Calculated properties

Formula  Symmetry  Method  G-modulus [GPa]  Young's modulus [GPa]
Mg₅PdCd₄Si₁₀P₂₀  I-4, tetragonal  r2SCAN  39  101
BiPaO₄  I4₁/amd, tetragonal  r2SCAN  64  173
CsLi₂Zn₁₀Al₃  P-62m, hexagonal  r2SCAN+rVV10  17  46
Ba₂HfTiO₆  Fm-3m, cubic  r2SCAN  112  277
Cs₂CuPdCl₅  P4/mmm, tetragonal  r2SCAN  9  25
CsTaW₆S₁₄  P-6, hexagonal  r2SCAN+rVV10  21  52
TiSnTe  P4/nmm  r2SCAN  52  130
Lu₅Bi₃S₁₂  P2₁/m, monoclinic  r2SCAN+rVV10  21  52
ZrTiNi2Ge2  P-4m2  r2SCAN  90  226
Ni₂IrPt  R-3m, rhombohedral  r2SCAN  112  292
Mg₃ZnSc₈Se₁₆  P-4m2, tetragonal  r2SCAN+rVV10  24  65
TiVAl2  I4/mmm  r2SCAN  66  166